transition-state theory on r2SCAN+rVV10 predicts that the reaction N-H* + HfCp(NMe2)3 → N-Hf(C5H5)(NMe2)2* + HNMe2 (HfCp(NMe2)3 = (cyclopentadienyl)tris(dimethylamido)hafnium) at a full inhibitor layer of butyltrihydroxysilane (bound by Si(nBu)(OH)3 + NH2* → SiC4H11O3* + NH3; 3.4 per nm²) on amorphous Si3N4 surface with 4.3 NH2 nm⁻² and 4.3 NH nm⁻² (at a gas pressure of 10 Pa, in a 1.16 nm² simulation cell) (remark: not checked against measurements; from a constrained structure, not a true saddle; its edge-sharing tetrahedra may be unusually reactive; one patch of a glass that a learned potential made; the slab has a lower form; with estimated vibrations) has a log10 of the pre-exponential factor for the reaction from the adsorbed state in s⁻¹ at 250 °C of 11.0 and a log10(k/s⁻¹) from the adsorbed state at 250 °C of -54.7.

transition-state theory on r2SCAN+rVV10 predicts that the reaction [C5H14NSi]* + CoCp(CO)2 → C5H5* + [C5H14NSi]Co(CO)2* (CoCp(CO)2 = dicarbonyl(cyclopentadienyl)cobalt) at a full inhibitor layer of (dimethylamino)trimethylsilane (bound by SiMe3(NMe2) → SiC5H14N* + ½ H2; 1.9 per nm²) on clean Ru(0001) (at a gas pressure of 10 Pa, in a 1.57 nm² simulation cell) (remark: not checked against measurements; from a constrained structure, not a true saddle; with estimated vibrations) has a log10 of the pre-exponential factor for the reaction from the adsorbed state in s⁻¹ at 250 °C of 11.6 and a log10(k/s⁻¹) from the adsorbed state at 250 °C of -12.0.

transition-state theory on r2SCAN+rVV10 predicts that the reaction O-[C4H12NSi]* + MoF6 → O-MoF5* + [C4H12NSi]F at a full inhibitor layer of bis(dimethylamino)dimethylsilane (bound by SiMe2(NMe2)2 + H* → SiC4H12N* + C2H7N; 2.1 per nm²), less one molecule per cell, on non-crystalline SiO2 with 4.1 surface OH groups per square nanometer (at a gas pressure of 10 Pa, in a 1.45 nm² simulation cell) (remark: not checked against measurements; its electronic state is in doubt; one patch of a glass that a learned potential made; the reference layer relaxed to a lower form; the slab has a lower form; with estimated vibrations) has a log10 of the pre-exponential factor for the reaction from the adsorbed state in s⁻¹ at 400 °C of 12.0 and a log10(k/s⁻¹) from the adsorbed state at 400 °C of -2.1.

transition-state theory on r2SCAN+rVV10 gives the reaction [C5H13O2Si]* + Ru(tmm)(CO)3 → [C5H13O2Si]Ru(tmm)(CO)2* + CO (Ru(tmm)(CO)3 = tricarbonyl(trimethylenemethane)ruthenium) at a full inhibitor layer of trimethoxy(propyl)silane (bound by Si(nPr)(OMe)3 → SiC5H13O2* + CH2O* + ½ H2; 2.0 per nm²) on clean W(110) (at a gas pressure of 10 Pa, in a 1.48 nm² simulation cell) (remark: not checked against measurements; an unconfirmed saddle; with estimated vibrations) a log10 of the pre-exponential factor for the reaction from the adsorbed state in s⁻¹ at 250 °C of 10.3 and a log10(k/s⁻¹) from the adsorbed state at 250 °C of -6.3.

transition-state theory on r2SCAN+rVV10 predicts that the reaction [C5H7O2]* + Mo(NMe2)4 → NMe2* + [C5H7O2]Mo(NMe2)3* (Mo(NMe2)4 = tetrakis(dimethylamido)molybdenum) at a full inhibitor layer of acetylacetone (enol) (bound by Hacac → C5H7O2* + ½ H2; 3.3 per nm²), less one molecule per cell, on bare Mo(110) (1.54 nm² cell, gas at 10 Pa) (remark: not checked against measurements; an unconfirmed saddle; the reference layer relaxed to a lower form; with estimated vibrations) has a log10 of the pre-exponential factor for the reaction from the adsorbed state in s⁻¹ at 250 °C of 9.4 and a log10(k/s⁻¹) from the adsorbed state at 250 °C of -19.8.

transition-state theory on r2SCAN+rVV10 gives the reaction Hf(NMe2)4 → Hf(NMe2)3* + NMe2* (Hf(NMe2)4 = tetrakis(dimethylamido)hafnium) at a full inhibitor layer of 1-octanethiol (bound by OctSH → C8H17S* + ½ H2; 6.1 per nm²), less one molecule per cell, on clean Cu(111) (at a gas pressure of 10 Pa, in a 1.48 nm² simulation cell) (remark: not checked against measurements; a surface atom is drawn up, over an unknown barrier; from a constrained structure, not a true saddle; the inhibitors move aside, over an unknown barrier; with estimated vibrations) a log10 of the pre-exponential factor for the reaction from the adsorbed state in s⁻¹ at 250 °C of 9.9 and a log10(k/s⁻¹) from the adsorbed state at 250 °C of -56.4.

transition-state theory on r2SCAN+rVV10 gives the reaction Mo(NtBu)2(NMe2)2 → Mo(NtBu)2(NMe2)* + NMe2* (Mo(NtBu)2(NMe2)2 = bis(tert-butylimido)bis(dimethylamido)molybdenum) at a full inhibitor layer of butanal (bound by butanal → C4H7O* + ½ H2; 5.6 per nm²), less one molecule per cell, on TiN(100) (clean surface) (at a gas pressure of 10 Pa, in a 1.78 nm² simulation cell) (remark: not checked against measurements; an unconfirmed saddle; with estimated vibrations) a log10 of the pre-exponential factor for the reaction from the adsorbed state in s⁻¹ at 250 °C of 8.6 and a log10(k/s⁻¹) from the adsorbed state at 250 °C of -11.5.

transition-state theory on r2SCAN+rVV10 predicts that the reaction O-H* + HfCp(NMe2)3 → O-Hf(C5H5)(NMe2)2* + HNMe2 (HfCp(NMe2)3 = (cyclopentadienyl)tris(dimethylamido)hafnium) at a full inhibitor layer of butanoic acid (bound by nPrCOOH + OH* → C4H7O2* + H2O; 5.0 per nm²) on non-crystalline HfO2 with 6.7 surface OH groups per square nanometer (at a gas pressure of 10 Pa, in a 1.19 nm² simulation cell) (remark: not checked against measurements; from a constrained structure, not a true saddle; one patch of a glass that a learned potential made; with estimated vibrations) has a log10 of the pre-exponential factor for the reaction from the adsorbed state in s⁻¹ at 250 °C of 8.1 and a log10(k/s⁻¹) from the adsorbed state at 250 °C of -73.7.